First-principles data

a collision-limit estimate on PBE0-D3(BJ) with Lindemann falloff predicts that the gas-phase reaction Mo(PF3)6 → Mo(PF3)5 + PF3 (remark: not checked against measurements) has a log10 of an upper bound on the rate constant in s⁻¹ at 300 °C, in 100 Pa of N2 of 3.7.
a collision-limit estimate on r2SCAN-D4//PBE0-D3(BJ) with Lindemann falloff gives the gas-phase reaction AlH2(hfac) → AlH(hfac) + H (hfac: hexafluoroacetylacetonate) (remark: not checked against measurements) a log10 of an upper bound on the rate constant in s⁻¹ at 300 °C, in 100 Pa of N2 of -7.5.
a collision-limit estimate on CCSD(T)//PBE0-D3(BJ) with Lindemann falloff gives the gas-phase reaction cyclo[C(CH2CH3)(SiI3)CHCHCHCH] → EtCp + SiI3 (remark: not checked against measurements) a log10 of an upper bound on the rate constant in s⁻¹ at 300 °C, in 100 Pa of N2 of -4.8.
a collision-limit estimate on ωB97M-V//PBE0-D3(BJ) with Lindemann falloff gives the gas-phase reaction AlBr3 → AlBr2 + Br (remark: not checked against measurements) a log10 of an upper bound on the rate constant in s⁻¹ at 300 °C, in 100 Pa of N2 of -22.9.
a collision-limit estimate on PBE0-D3(BJ) with Lindemann falloff gives the gas-phase reaction CHCCHCCHCHO → CHCCCCHCHO + H (remark: not checked against measurements) a log10 of an upper bound on the rate constant in s⁻¹ at 300 °C, in 100 Pa of N2 of -12.3.
a collision-limit estimate on PBE0-D3(BJ) with Lindemann falloff predicts that the gas-phase reaction Ru(CH3)Cp(CO)2 → RuCp(CO)2 + CH3 (remark: not checked against measurements) has a log10 of an upper bound on the rate constant in s⁻¹ at 300 °C, in 100 Pa of N2 of -1.9.
a collision-limit estimate on ωB97M-V//PBE0-D3(BJ) with Lindemann falloff gives the gas-phase reaction cyclo[C(CH3)CH2CH2CH2CH] → cyclo[C(CH3)CHCH2CH2CH] + H (remark: not checked against measurements) a log10 of an upper bound on the rate constant in s⁻¹ at 300 °C, in 100 Pa of N2 of -15.2.
a collision-limit estimate on CCSD(T)//PBE0-D3(BJ) with Lindemann falloff predicts that the gas-phase reaction SiH3N(C(CH3)(NCH(CH3)2))(CH(CH3)2) → SiH3N(C(CH3)(NCHCH3))(CH(CH3)2) + CH3 (remark: not checked against measurements) has a log10 of an upper bound on the rate constant in s⁻¹ at 300 °C, in 100 Pa of N2 of -9.8.